Computed values

When Pt in Fm-3m is calculated with PBE, the density of states within about 0.2 eV of the Fermi level is 1.899 states/eV per atom, the mean Fermi velocity is 4.014 10⁵ m/s, the shear modulus (Hill average) is 53.99 GPa, the Young's modulus (Hill average) is 150.9 GPa, the elastic constant C44 is 63.82 GPa and the transverse speed of sound in a polycrystal is 1.614 km/s. In the lab, Pt (Fm-3m) shows a shear modulus of 61.2 GPa (fcc), a Young's modulus of 168 GPa (293 K), a C44 of 76.5 GPa (fcc) and a transverse speed of sound of 1730 m/s (293 K).

When tetragonal WReO₆ in No. 123 is calculated with rev-vdW-DF2, the density of states within about 0.2 eV of the Fermi level is 0.163 states/eV per atom.

When LaIrIn5 in P4/mmm is calculated with PBEsol, the density of states within about 0.2 eV of the Fermi level is 0.329 states/eV per atom.

When cubic HfN in No. 225 (cell parameters taken from NbN) is calculated with SCAN, the density of states within about 0.2 eV of the Fermi level is 0.271 states/eV per atom and the mean Fermi velocity is 11.99 10⁵ m/s.